Simulation summary

CH3CH2CH3(ads) on CoSi2(111) with Si termination
functional: optB88-vdW//rev-vdW-DF2
remark: the same calculation in rev-vdW-DF2 missed its lab check on binding energies
Gibbs adsorption energy within the harmonic approximation at 200 °C and 10 Pa: 0.71 eV
Gibbs adsorption energy within the harmonic approximation at 300 °C and 10 Pa: 0.92 eV
Gibbs adsorption energy within the harmonic approximation at 400 °C and 10 Pa: 1.13 eV

(CH3)2NNH2 adsorbate on the Hf/N-terminated HfN(100) facet
functional: rev-vdW-DF2
remark: this method missed its lab check on binding energies; the program warned about an electronic state
Gibbs adsorption energy within the harmonic approximation at 200 °C and 10 Pa: -0.05 eV
Gibbs adsorption energy within the harmonic approximation at 300 °C and 10 Pa: 0.23 eV
Gibbs adsorption energy within the harmonic approximation at 400 °C and 10 Pa: 0.50 eV